Task: estimate the DFT-HSE06 result for a substitutional nitrogen impurity at the oxygen site complexed with a gallium-site vacancy in beta-Ga2O3 (charge -1, spin 1/2, on the Ga site with 4 O at a mean 1.84 Å and the O site with 3 Ga at a mean 1.87 Å, about C1 symmetry, nucleus: O with 1 N at 1.34 Å and 1 Ga at 2.05 Å, 1.34 Å from the atom with the most spin) (remark: this charge is never the stable one).
Answer: p contribution to the site's PAW-sphere spin magnetisation 0.198 electrons

Q: What does DFT-HSE06 give for an oxygen interstitial in wurtzite GaN (charge -1, spin 1/2, about Cs symmetry, nucleus: N with 4 Ga at 1.83 to 2.27 Å and 1 O at 2.10 Å, with the most spin) (remark: this charge is never the stable one)?
A: The p contribution to the site's PAW-sphere spin magnetisation is 0.439 electrons.

Task: estimate the DFT-HSE06 result for Fe on Si's site in Si2N2O (Cmc21) (charge -2, spin 2, about C1 symmetry, nucleus: N with 2 Si at 1.64 Å and 1 Fe at 1.98 Å, 1.98 Å from the atom with the most spin, mean of 2 alike).
Answer: p contribution to the site's PAW-sphere spin magnetisation 0.024 electrons

Q: What does DFT-HSE06 give for a substitutional silver impurity at the gallium site in monoclinic ZnGaInO4 (P2/m, No. 10) (Ga and Zn ordered in rows, charge +1, spin 1/2, about Cs symmetry, nucleus: O with 2 Ga at 1.89 to 1.91 Å and 1 Zn at 2.02 Å, 2.62 Å from the atom with the most spin, mean of 2 alike)?
A: The p contribution to the site's PAW-sphere spin magnetisation is 0.027 electrons.

Task: estimate the DFT-HSE06 result for Mg on In's site next to a vacancy of O in bixbyite In2O3 (Ia-3) (charge +2, spin 1/2, on the In site with 6 O at a mean 2.19 Å, about C1 symmetry, nucleus: O with 1 Mg at 2.03 Å and 3 In at 2.19 to 2.36 Å, 2.44 Å from the atom with the most spin).
Answer: p contribution to the site's PAW-sphere spin magnetisation 0.260 electrons

Q: What does DFT-HSE06 give for a substitutional antimony impurity at the nitrogen site in β-Si3N4 (P6_3/m, No. 176) (charge -3, spin 1/2, on the N site with 3 Si at a mean 1.74 Å, about C1 symmetry, nucleus: N with 3 Si at 1.71 to 1.82 Å, 4.61 Å from the atom with the most spin) (remark: this charge is never the stable one)?
A: The p contribution to the site's PAW-sphere spin magnetisation is 0.014 electrons.

Task: estimate the DFT-HSE06 result for a substitutional nitrogen impurity at the oxygen site complexed with a fluorine interstitial in alpha-quartz SiO2 (P3_221, No. 154) (charge -1, spin 1/2, about C1 symmetry, nucleus: O with 2 Si at 1.59 to 1.72 Å, 2.5 Å from the atom with the most spin).
Answer: p contribution to the site's PAW-sphere spin magnetisation 0.016 electrons

Task: estimate the DFT-HSE06 result for a substitutional fluorine impurity at the oxygen site complexed with a zinc-site vacancy in wurtzite ZnO (charge 0, spin 1/2, about C1 symmetry, nucleus: O with 3 Zn at 2.00 to 2.01 Å, with the most spin).
Answer: p contribution to the site's PAW-sphere spin magnetisation 0.678 electrons